{"formula": "Ba3Sr3S2Te2Se2", "sg": "P2/m", "xc": "rev-vdW-DF2", "remark": "doubtful: it includes the strain energy of another functional's geometry", "energy of mixing from Ba3STeSe and Sr3STeSe in the P2/m structure [meV/atom]": 39.05}